Simulation summary

| Crystal | Symmetry | Method | Result |
|---|---|---|---|
| LiMgIn2Br5 | Cmc21 | r2SCAN+rVV10 | magnitude of the Mg quadrupole coupling constant 1.47 MHz; highest ν_NQR(Mg) 0.440 MHz |
| DyMn6Sn6 | P6/mmm | DFT (r2SCAN) | Fermi-level density of states 0.53 per eV per atom |
| Ba2BiTe4 | C2/m | r2SCAN+rVV10 | DOS-weighted average of E − E_F over occupied Te 5s states -10.30 eV; 5p orbital population per Te atom (occupied states) 4.8; DOS-weighted average of E − E_F over occupied Te 5p states -1.83 eV |
| meridianiite-type MgCrO4·11H2O | - | r2SCAN+rVV10 | ΔE_f -1.26 eV/atom |
| LiBa2GeH | P21/m | hybrid DFT (HSE06) | calculated smallest direct band-gap energy E_g,dir 0.80 eV; calculated E_g (with SOC) 0.67 eV |
| ZrPt6Zn5 | Cmmm | DFT (r2SCAN) | 4d-projected local density of states at the Fermi level per eV per zirconium atom 0.45; 5d-projected local density of states at the Fermi level per eV per platinum atom 0.12; 3d-projected local density of states at the Fermi level per eV per zinc atom 0.006 |
| Ca2Rh3Sn5 | Cmc21 | DFT (r2SCAN) | ΔE_f -0.62 eV/atom |
| Mn2VSn | Fm-3m | DFT (r2SCAN) | minimum Mn–Sn interatomic distance 2.75 Å; minimum Mn–V interatomic distance 2.75 Å |
| LuPt2B | P6222 | DFT (r2SCAN) | mean imaginary dielectric constant ε₂ due to interband transitions at wavelengths of 800 to 2500 nm 34 |
| CaLaPuO6 | P-31c | DFT (r2SCAN) | magnitude of the Pu spin magnetic moment with spin-orbit coupling 1.07 μB |
| SrCaTe2 | P63/mmc | r2SCAN+rVV10 | 5s orbital population per Te atom (occupied states) 1.8; occupied Te 5s band center relative to the valence band maximum -10.03 eV; 5p orbital population per Te atom (occupied states) 5.4; occupied Te 5p band center relative to the valence band maximum -1.60 eV |
| YUAsO | P4/nmm | DFT (r2SCAN) | ΔE_f -1.88 eV/atom |